First-principles data

Crystal & Space group & Case & Functional & Density of states within about 0.4 eV of the Fermi energy [states/eV per atom] \\
\hline
La-Rh compound La$_4$Rh & No. 141 & Ca$_\text{La}$, 1 in 24 & HSE06 & 0.924 \\